Computed values

Within PET-MAD-S 1.6 (machine-learned potential), Ge3SeTe2 (P3m1) is found to have a c44 of 32.08 GPa, a Poisson's ratio from the Hill-averaged bulk and shear moduli of 0.207, a longitudinal acoustic velocity (polycrystalline average) of 3.281 km s⁻¹, a transverse elastic wave velocity in the polycrystal of 1.994 km s⁻¹ and a θD from the mean sound velocity of 220.2 K.
Within PET-OMat-S (machine-learned potential), tetragonal NbNiAl2 intermetallic (I-4m2, tetragonal) is found to have a c44 of 37.10 GPa and a Poisson's ratio from the Hill-averaged bulk and shear moduli of 0.346.
trigonal strontium magnesium zinc germanide SrMgZn2Ge2 (P-3m1, trigonal) was studied in PET-OMat-S (machine-learned potential), where its c44 equals 15.95 GPa, its Poisson's ratio from the Hill-averaged bulk and shear moduli equals 0.363, its longitudinal acoustic velocity (polycrystalline average) equals 3.423 km s⁻¹, its transverse elastic wave velocity in the polycrystal equals 1.585 km s⁻¹ and its θD from the mean sound velocity equals 192.0 K.
Within MACE-MPA-0 (machine-learned potential), tetragonal sodium copper carbide NaCuC2 (P4/mmm, tetragonal) is found to have a c44 of 5.60 GPa and a Poisson's ratio from the Hill-averaged bulk and shear moduli of 0.273.
Within PET-OMat-S (machine-learned potential), hexagonal titanium gold indium carbide Ti4AuInC2 (P-6m2, hexagonal) is found to have a c44 of 59.88 GPa, a Poisson's ratio from the Hill-averaged bulk and shear moduli of 0.268, a longitudinal acoustic velocity (polycrystalline average) of 5.611 km s⁻¹, a transverse elastic wave velocity in the polycrystal of 3.161 km s⁻¹ and a θD from the mean sound velocity of 428.1 K.
Within MACE-MPA-0 (machine-learned potential), rhombohedral Ta6Co7 intermetallic (R-3m, rhombohedral) is found to have a c44 of 66.41 GPa, a Poisson's ratio from the Hill-averaged bulk and shear moduli of 0.344, a longitudinal acoustic velocity (polycrystalline average) of 4.830 km s⁻¹, a transverse elastic wave velocity in the polycrystal of 2.356 km s⁻¹ and a θD from the mean sound velocity of 328.7 K.
tetragonal Zn5SSe2Te2 (I-4m2, tetragonal) was studied in PET-OMAD-S (machine-learned potential), where its c44 equals 36.49 GPa, its Poisson's ratio from the Hill-averaged bulk and shear moduli equals 0.299, its longitudinal acoustic velocity (polycrystalline average) equals 4.189 km s⁻¹, its transverse elastic wave velocity in the polycrystal equals 2.245 km s⁻¹ and its θD from the mean sound velocity equals 259.4 K.
Within HSE, FeCoPt6 (Fm-3m) is found to have a c44 of 131.2 GPa, a maximum atom-resolved spin moment of 3.791 μB, a Poisson's ratio from the Hill-averaged bulk and shear moduli of 0.325, a longitudinal acoustic velocity (polycrystalline average) of 4.452 km s⁻¹, a transverse elastic wave velocity in the polycrystal of 2.269 km s⁻¹ and a θD from the mean sound velocity of 309.1 K.
tetragonal Ni5Pt4 intermetallic (I4/mmm, tetragonal) was studied in PET-OMat-S (machine-learned potential), where its c44 equals 107.0 GPa, its highest Gamma-point phonon wavenumber of the calculated cell equals 246.0 1/cm, its Poisson's ratio from the Hill-averaged bulk and shear moduli equals 0.331, its longitudinal acoustic velocity (polycrystalline average) equals 4.599 km s⁻¹, its transverse elastic wave velocity in the polycrystal equals 2.311 km s⁻¹ and its θD from the mean sound velocity equals 327.6 K.
Within EAM (force field), rhombohedral PtNi2Cu4 intermetallic (R3m, rhombohedral) is found to have a c44 of 47.54 GPa and a Poisson's ratio from the Hill-averaged bulk and shear moduli of 0.327.
tetragonal silver copper aluminum selenide AgCuAl2Se4 (I-42m, tetragonal) was studied in PET-OMat-S (machine-learned potential), where its c44 equals 28.29 GPa, its Poisson's ratio from the Hill-averaged bulk and shear moduli equals 0.335, its longitudinal acoustic velocity (polycrystalline average) equals 4.294 km s⁻¹, its transverse elastic wave velocity in the polycrystal equals 2.138 km s⁻¹ and its θD from the mean sound velocity equals 248.9 K.
Within PET-OMat-S (machine-learned potential), LaNi4In6 (I-42m) is found to have a c44 of 44.89 GPa, a Poisson's ratio from the Hill-averaged bulk and shear moduli of 0.282, a longitudinal acoustic velocity (polycrystalline average) of 4.251 km s⁻¹, a transverse elastic wave velocity in the polycrystal of 2.342 km s⁻¹ and a θD from the mean sound velocity of 286.2 K.